Simulation summary

r2SCAN ΔSCF predicts that a Ti atom (bonded to 1 O at 1.84 Å and 5 N at 2.10 to 2.22 Å; bonded to the added O; in the electrode's outer plane) at interstitial O (1.8 Å into the amorphous SiO2 from the electrode's outer plane) in a stack of amorphous SiO$_2$ sandwiched between TiN(001) electrodes with 1.7 additional O atoms/nm² (remark: atoms' shifts narrowly missed their lab check; one small model of the interface) has a Fermi-level-referenced Ti 2p3/2 binding energy (calibrated with one measured line) of 455.89 eV and an E$_B$(Ti 2p) − mean E$_B$(Ti 2p, defect-free electrode interior) of 0.80 eV.